Crystal & Symmetry & System & Functional & Bader charge of the Na atom in charge state -1 [e] & Bader charge of the Na atom in charge state -2 [e] \\
\hline
ordered Ga₀.₈₇₅Al₀.₁₂₅As & F4̄3m & substitutional Na impurity at the Ga site, an ordered alloy, on the 24g site with 4 As neighbours at a mean 2.46 Å & r2SCAN & 0.79 & 0.78 \\